Simulation summary

The reaction O-H* + CoCl2(tmeda) → O-CoCl(tmeda)* + HCl (first ligand exchange; tmeda = tetramethylethylenediamine) on α-cristobalite SiO2(101) surface with a single-silanol density of 4.9 nm⁻² (1.63 nm² cell) was studied in HSE06-D3(BJ)//r2SCAN+rVV10 (remark: r2SCAN+rVV10 missed its lab check on barriers; the saddle may be that of another motion), where its activation barrier (from the adsorbed state) equals 1.13 eV, its transition-state energy (relative to the separated reactants) equals -0.19 eV, its reverse barrier (from the adsorbed products) equals 0.09 eV and its overall barrier (largest rise from any state to a later one, desorption included) equals 1.17 eV.
The reaction SiCl4(g) → SiCl3* + Cl* (dissociative adsorption; SiCl3 goes to the Ge atom and Cl to the Sn atom) at neighbouring atoms of two dimers in one row (bare Ge and bare Sn) on otherwise H-covered Ge(001)-2×1 (2.56 nm² cell) was studied in HSE06-D3(BJ)//r2SCAN+rVV10 (remark: r2SCAN+rVV10 missed its lab check on barriers; a lower path may exist), where its activation barrier (from the adsorbed state) equals 0.56 eV, its transition-state energy (relative to the separated reactants) equals -0.09 eV, its reverse barrier (from an intermediate) equals 1.96 eV and its overall barrier (largest rise from any state to a later one) equals 0.56 eV.
The reaction SiCl3* → SiCl2* + Cl* (further dissociation; following Si2Cl6 → SiCl3* + SiCl3*; the grafted Si is bonded to one Si of the surface; SiCl3 = trichlorosilyl) on bare p(2×2) reconstruction of Si(100), dimers buckled (1.18 nm² cell) was studied in HSE06-D3(BJ)//r2SCAN+rVV10 (remark: not checked against measurements; the path was followed in a higher electronic state), where its activation barrier equals 0.80 eV and its reverse barrier equals 1.18 eV.
The reaction PH3(g) → PH2* + H* (dissociative adsorption; PH2 goes to the Si atom and H to the Ge atom) at the two atoms of one dimer (bare Si and bare Ge) on clean Si0.5Ge0.5(001)-(2×1), coherently strained to the Si lattice constant (−2.0%) (2.36 nm² cell) was studied in HSE06-D3(BJ)//r2SCAN+rVV10 (remark: r2SCAN+rVV10 missed its lab check on barriers; one random arrangement of the alloy), where its activation barrier (from the adsorbed state) equals 0.97 eV, its transition-state energy (relative to the separated reactants) equals -0.40 eV and its reverse barrier equals 1.50 eV.
Within HSE06-D3(BJ)//r2SCAN+rVV10 with a ωB97M-V cluster correction, the reaction SnCl2(g) + H* → SnHCl2* (insertion in a surface bond) at a surface Ge atom on H/Ge(111) (1.25 nm² cell) (remark: not checked against measurements) is found to have an activation barrier (from the adsorbed state) of 1.45 eV, a transition-state energy (relative to the separated reactants) of 0.86 eV, a reverse barrier of 1.62 eV and an overall barrier (largest rise from any state to a later one) of 1.45 eV.
Within PBE0-D3(BJ) on r2SCAN+rVV10 geometries, the reaction Ge-Se + CH3OH → Ge-OCH3 + H-Se of one molecule with one Ge-Se bond in GeSe glass (at the bond with the lowest transition state found) (remark: barely checked against measurements; a learned potential made the glass; probably about 0.2 eV too low, to judge by coupled cluster on molecules; a higher saddle may lie on the way) is found to have an activation barrier (from the molecule's lowest state beside the bond) of 1.32 eV.
Within ωB97M-V//r2SCAN+rVV10, the ligand transfer F* + SnCl4 → Cl* + SnFCl3, which hands Cl to a top Hf atom (originally bonded to 6 F) on amorphous HfF4 (1.39 nm² cell) (remark: r2SCAN+rVV10 missed its lab check on barriers; a higher saddle may lie on the way; a lower path may exist; one site of one small amorphous model) is found to have an activation barrier (from the adsorbed state) of 0.35 eV, a transition-state energy (relative to the separated reactants) of -0.50 eV, a reverse barrier (from the adsorbed products) of 0.01 eV and an overall barrier (largest rise from any state to a later one, desorption included) of 1.39 eV.
Within RPBE//r2SCAN+rVV10, the reaction O-H* + O-AlMe(OiPr)* → (O)2Al(OiPr)* + CH4 (later ligand exchange; following O-H* + AlMe2(OiPr) → O-AlMe(OiPr)* + CH4; the grafted Al is bonded to one O and one OH of the surface) on a-Ta2O5 surface, OH coverage 4.7 nm⁻² (1.27 nm² cell) (remark: r2SCAN+rVV10 missed its lab check on barriers; may be largely strain; one patch of a glass that a learned potential made) is found to have an activation barrier of 0.93 eV and a reverse barrier (from the adsorbed products) of 1.53 eV.
The etch step (*N)2(*NH)SiF + HF(g) → (*N)2SiF2···*NH2 (HF adding across the Si-N back bond (to *NH)) on a-Si3N4 slab carrying 4.3 F and 4.3 NH per nm² of surface (at the Si that starts bonded to F at 1.59, N at 1.69, N at 1.80 and N at 1.84 Å, 1.16 nm² cell) was studied in RPBE//r2SCAN+rVV10 (remark: r2SCAN+rVV10 missed its lab check on barriers; its edge-sharing tetrahedra may be unusually reactive; one patch of a glass that a learned potential made; one site of one small amorphous model; the surface is metastable, as it has a lower form), where its activation barrier (from the adsorbed state) equals 1.84 eV and its transition-state energy (relative to the separated reactants) equals 1.60 eV.
The ligand transfer F* + Sn(acac)2 → acac* + SnF(acac), which hands acac to a top Al atom (originally bonded to 6 F) on alpha-AlF3 (01-12), 6-fold coordinated site (1.92 nm² cell) was studied in ωB97M-V//r2SCAN+rVV10 (remark: r2SCAN+rVV10 missed its lab check on barriers; a lower path may exist; the saddle may be that of another motion), where its activation barrier (from an intermediate) equals 1.31 eV, its transition-state energy (relative to the separated reactants) equals -1.25 eV and its reverse barrier (from the adsorbed products) equals 2.54 eV.
The reaction Al(CH3)3(g) + H* → Al(CH3)2* + CH4(g) (exchange with a surface group; the two bonds swap partners) at a surface Si atom on 3C-SiC(001)-2×1:H (1.52 nm² cell) was studied in rev-vdW-DF2//r2SCAN+rVV10 (remark: not checked against measurements), where its activation barrier (from the adsorbed state) equals 1.28 eV, its transition-state energy (relative to the separated reactants) equals 0.82 eV, its reverse barrier (from the adsorbed products) equals 1.55 eV and its overall barrier (largest rise from any state to a later one, desorption included) equals 1.28 eV.
The reaction C2H5* + H* → C2H6(g) (recombinative desorption) at two top atoms that face each other across a trough (In-C2H5 and N-H) on otherwise clean InN(10-10) (1.61 nm² cell) was studied in HSE06-D3(BJ)//r2SCAN+rVV10 (remark: r2SCAN+rVV10 missed its lab check on barriers), where its activation barrier (from the start of the path) equals 1.69 eV and its reverse barrier (from the adsorbed products) equals 0.77 eV.
Within RPBE//r2SCAN+rVV10, the ligand transfer F* + In(CH3)3 → CH3* + InF(CH3)2, which hands CH3 to a top Sc atom (originally bonded to 5 F) on ScF3(100) at its fivefold site (1.62 nm² cell) (remark: r2SCAN+rVV10 missed its lab check on barriers; no saddle was found; the product has a lower form) is found to have an activation barrier (from the adsorbed state) of 2.02 eV.
Within HSE06-D3(BJ)//r2SCAN+rVV10, the reaction O-H* + O-AlCl2* → (O)2AlCl* + HCl (later ligand exchange; following O-H* + AlCl3 → O-AlCl2* + HCl; the grafted Al is bonded to one O and one OH of the surface) on hydroxylated hexagonal La2O3(0001) at a coverage of 10.0 OH per nm² (1.20 nm² cell) (remark: r2SCAN+rVV10 missed its lab check on barriers; the initial surface has a lower form; the products lie above the transition state; the saddle covers only part of the step) is found to have an activation barrier of 0.25 eV.
The reaction Zn-O + H2 → Zn-H + H-O of one molecule with one Zn-O bond in InGaZnO4 glass (at one 1.99 Å bond picked for a low product, with the attacked Zn bonded to 4 O, and the leaving O to 1 Ga, 1 Zn and 1 In at angles of 100° and 116° to the bond) was studied in r2SCAN+rVV10 (remark: barely checked against measurements; a learned potential made the glass; other bonds change too; probably about 0.2 eV too low, to judge by coupled cluster on molecules; the search is unsure in glasses with a metal; reducing the cations instead may be far more favourable), where its activation barrier (from the molecule's lowest state beside the bond) equals 0.45 eV.
Within HSE06-D3(BJ)//r2SCAN+rVV10, the reaction B(C2H5)3(g) + H* → B(C2H5)2* + C2H6(g) (exchange with a surface group; the molecule's C atom bonds to the surface group's H atom, and the rest of the molecule stays on the surface) at a surface Al atom on hydrogen-covered AlN(0001) (H on three top atoms in four, 1.00 nm² cell) (remark: not checked against measurements) is found to have an activation barrier (from the adsorbed state) of 1.31 eV, a transition-state energy (relative to the separated reactants) of 0.12 eV, a reverse barrier (from the adsorbed products) of 0.99 eV and an overall barrier (largest rise from any state to a later one, desorption included) of 1.31 eV.